Calculated properties

Q: What does r2SCAN meta-GGA give for LiAlW₂N₄ (space group P-3m1)?
A: The magnetic moment per atom is 0.00 Bohr magnetons per atom.

Task: estimate the r2SCAN meta-GGA result for zirconium titanate (space group Pnc2).
Answer: magnetic moment per atom 0.00 Bohr magnetons per atom

Q: What does r2SCAN meta-GGA give for NaPb₂BrF₄ (space group P4/mmm)?
A: The magnetic moment per atom is 0.00 Bohr magnetons per atom.

Task: estimate the r2SCAN+rVV10 result for Ti₃NiN (space group I4/mcm) (remark: the magnetic order is undecided).
Answer: magnetic moment per atom 0.05 Bohr magnetons per atom

Q: What does r2SCAN meta-GGA give for niobium phosphide (space group I4₁md)?
A: The magnetic moment per atom is 0.00 Bohr magnetons per atom.

Q: What does r2SCAN+rVV10 give for Tl₄SrI₆ (space group P4/mnc)?
A: The magnetic moment per atom is 0.00 Bohr magnetons per atom.

Task: estimate the r2SCAN meta-GGA result for Sc₃B₂N₃ (space group Cmmm).
Answer: magnetic moment per atom 0.00 Bohr magnetons per atom

Q: What does r2SCAN meta-GGA give for MgZnB2O5 (space group P-1)?
A: The magnetic moment per atom is 0.00 Bohr magnetons per atom.

Q: What does r2SCAN meta-GGA give for Ni4Pt2GaTe2 (space group I4mm)?
A: The magnetic moment per atom is 0.00 Bohr magnetons per atom.

Q: What does r2SCAN+rVV10 give for BaPb2 (space group P-3m1)?
A: The magnetic moment per atom is 0.00 Bohr magnetons per atom.

Task: estimate the DFT (PBEsol) result for Na₂BaSiO₄ (space group I-42m).
Answer: magnetic moment per atom 0.00 Bohr magnetons per atom

Task: estimate the r2SCAN meta-GGA result for Pd₄CuInGe (space group P4/mmm).
Answer: magnetic moment per atom 0.00 Bohr magnetons per atom